DFT results

## bare Mo(110), band of the antisymmetric Mo-O stretch of O bonded to three Mo (the lower in wavenumber of 2 such; one mode per cell) at the reacting site after the step OMe* → O* + CH3* (earlier: OMe is adsorbed alone), 1.1 nm² cell
rev-vdW-DF2 results
remark: the product may have lower forms
mean length of the stretching bonds: 2.079 Å

## SiO2(101) (α-cristobalite, 4.9 single silanols/nm²), band of the symmetric Si-C stretch of CH3 bonded to Si (mixed with the symmetric Si-O stretch of O bonded to two Si; one mode per cell) at the reacting site before the step O-SiMe3* + WF6 → O-WF5* + SiMe3F (earlier: SiMe3(NMe2) binds at O-H and loses NMe2 as HNMe2), A_cell = 1.6 nm²
r²SCAN+rVV10 results
mean length of the stretching bonds: 1.860 Å
Cartesian force constant between the bond's two atoms (along the bond): 15.3 eV/Å²

## a-InGaZnO4 surface at a coverage of 6.9 OH/nm², band of the Ga-O stretch of OH bonded to Ga (the higher in wavenumber of 2 such; one mode per cell) at the reacting site before the step O-H* + TiCl4 → O-TiCl3* + HCl, A_cell = 1.2 nm²
PBEsol results
remark: one small patch, and a learned potential made the glass
mean length of the stretching bonds: 1.785 Å

## β-Si3N4(0001) functionalized with NH2 at 6.0/nm² and NH at 6.0/nm², band of the symmetric N-H stretch of NH2 bonded to Hf (the higher in wavenumber of 2 such; one mode per cell) at the reacting site after the step N-H* + N-Hf(NH2)3* → (N)2Hf(NH2)2* + NH3 (earlier: HfCl4 binds at N-H and loses Cl as HCl, then NH3 replaces the grafted group's Cl with NH2, releasing HCl (three times)), A_cell = 1.5 nm²
r²SCAN+rVV10 results
remark: the product may have lower forms
mean length of the stretching bonds: 1.012 Å
Cartesian force constant between the bond's two atoms (along the bond): 41.7 eV/Å²

## Ru(0001), with a quarter layer of O in hcp hollows (2×2), band of the Zn-C stretch of CH2 bonded to C and Zn (one mode per cell) at the reacting site after the step ZnEt2 → ZnEt* + Et*, 1.0 nm² cell
r²SCAN+rVV10 results
remark: the product may have lower forms
mean length of the stretching bonds: 1.949 Å
Cartesian force constant between the bond's two atoms (along the bond): 10.2 eV/Å²
share of the named motion in the band: 75 %

## adsorbate-free Co(0001), band of the symmetric Co-Cl stretch of Cl bonded to three Co (mixed with the motion of the slab's own bonds; one mode per cell) at the reacting site after the step HfCl4 → HfCl3* + Cl*, A_cell = 0.8 nm²
r²SCAN+rVV10 results
remark: the product may have lower forms
mean length of the stretching bonds: 2.330 Å
Cartesian force constant between the bond's two atoms (along the bond): 3.7 eV/Å²
share of the named motion in the band: 69 %

## hydroxylated α-Al2O3(0001) surface with 15.3 bridging OH groups per nm², band of the O-H stretch of weakly hydrogen-bonded OH bonded to two Al (the 3rd highest in wavenumber of 3 such; one mode per cell) at the reacting site after the step Ru(dmbd)(CO)3 → Ru(dmbd)(CO)2* + CO (dmbd = 2,3-dimethylbutadiene), A_cell = 1.4 nm²
PBEsol results
remark: the product may have lower forms
mean length of the stretching bonds: 0.979 Å

## hydroxylated monoclinic HfO2(-111), with 2.3 terminal OH and 2.3 bridging OH per nm², band of the symmetric In-C stretch of CH3 bonded to In (one mode per cell) at the reacting site after the step O-H* + InMe3 → O-InMe2* + CH4, 1.3 nm² cell
r²SCAN+rVV10 results
remark: the product may have lower forms
mean length of the stretching bonds: 2.158 Å

## bare InP(110), band of the antisymmetric Hf-Cl stretch of Cl bonded to Hf and In (one mode per cell) at the reacting site after the step HfCl4 → HfCl3* + Cl*, 1.5 nm² cell
PBEsol results
remark: the product may have lower forms
mean length of the stretching bonds: 2.330 Å

## otherwise clean Si0.25Ge0.75(001)-2×1, band of the Si-H stretch of SiH bonded to two Ge and Si (2 modes per cell) at the reacting site before the step H* + H* → H2(g) (at the two atoms of one dimer (Si-H and Si-H)), A_cell = 2.5 nm²
r²SCAN+rVV10 results
mean length of the stretching bonds: 1.491 Å
Cartesian force constant between the bond's two atoms (along the bond): 16.3 eV/Å²

## bare Cu(100), band of the antisymmetric C-H stretch of CH3 bonded to N (2 modes per cell) at the reacting site after the step SiMe3(NMe2) → SiMe3* + NMe2*, 1.0 nm² cell
r²SCAN+rVV10 results
remark: the product may have lower forms
mean length of the stretching bonds: 1.101 Å
Cartesian force constant between the bond's two atoms (along the bond): 27.5 eV/Å²

## otherwise H-passivated (110) surface of Si, band of the Si-Si stretch of SiH3 bonded to Si (mixed with the Si-Si stretch of SiH2 bonded to two Si; motion of the slab's own bonds; one mode per cell) at the reacting site before the step Si2H5* → SiH* + SiH4(g) (at two bonded surface atoms (Si-Si2H5 and Si-H)), A_cell = 1.3 nm²
rev-vdW-DF2 results
mean length of the stretching bonds: 2.351 Å

## AlN(10-10), with one NH2 on each top Al and one H on each top N, band of the free N-H stretch of hydrogen-bonded NH2 bonded to Al (one mode per cell) at the reacting site before the step N-H* + N-Hf(NH2)3* → (N)2Hf(NH2)2* + NH3 (earlier: HfCl4 binds at N-H and loses Cl as HCl, then NH3 replaces the grafted group's Cl with NH2, releasing HCl (three times)), 0.9 nm² cell
PBEsol results
remark: another conformer than in r2SCAN+rVV10
mean length of the stretching bonds: 1.020 Å

## bare Rh(111), band of the symmetric N-C stretch of CH3 bonded to N (one mode per cell) at the reacting site before the step NMe2* + H* → HNMe2 (earlier: HNMe2 dissociates at a bond to H), 1.0 nm² cell
rev-vdW-DF2 results
mean length of the stretching bonds: 1.471 Å

## a-Ta2O5 surface at a coverage of 4.7 OH/nm², band of the Ta-O stretch of OH bonded to Ta (the lower in wavenumber of 2 such; one mode per cell), A_cell = 1.3 nm²
r²SCAN+rVV10 results
remark: one small patch, and a learned potential made the glass
mean length of the stretching bonds: 1.977 Å
Cartesian force constant between the bond's two atoms (along the bond): 13.7 eV/Å²